Calculated properties

r²SCAN run on cubic MgScCu4 (space group F-43m) finished: volume = 14.3 Å³ per atom
r2SCAN+SOC run on HfZnCuAl (space group F-43m) finished: volume = 15.3 Å³ per atom
vdW-DF3-opt1 run on NiAs-type TiAs finished: volume = 17.4 Å³ per atom
r2SCAN+rVV10 run on monoclinic IrSiTe (space group P21/c) finished: volume = 19.3 Å³ per atom